Calculated properties

Sr3Li2AuSn3 (R32) / DFT-PBEsol (remark: doubtful: the cell and its end members may not have kept one structure) / formation energy referenced to the P-6m2 phases of SrLiSn and SrAuSn: 7.277 meV per atom